{"formula": "reaction Mo(NH)* → Mo* + NH* on Mo/N-terminated β-Mo2N(001)", "xc": "harmonic transition-state theory on r2SCAN+rVV10//rev-vdW-DF2", "remark": "the same calculation in rev-vdW-DF2 missed its lab check on barriers; the saddle has no imaginary mode on a rigid slab; the barrier may be too low, as DFT didn't follow the whole path", "common logarithm of the rate constant of the back reaction in s⁻¹ per site, at 300 °C and unit coverages": 6.8}
{"formula": "Zn-substituted polar orthorhombic Hf0.5Zr0.5O2 with Zn on 3.12% of cation sites and 1.56% of the O sites vacant to compensate it", "case": "fully relaxed Zr16Hf15ZnO63 supercell, one special quasi-random structure", "xc": "r2SCAN+rVV10", "effective coordination number of O": 3.4, "mean bond length at O sites [Å]": 2.133}